Simulation summary

1. first transition state in the aqueous cleavage of the Ti-O bond of Ti(OH)3-OTi(OH)3 (a cluster model of TiO2) by oxalic acid, 3 further explicit waters, etchant at 1 mol/L, a path on which the metal first binds the new group; at this point: Ti-O forms: ωB97M-V/SMD//B3LYP-D4 WBI of the Ti–O bond to the leaving group 0.89, partial charge on the central Ti from IAO population analysis 1.50 e, IAO-derived partial atomic charge on the O being displaced -0.72 e, WBI of the forming Ti–O bond 0.06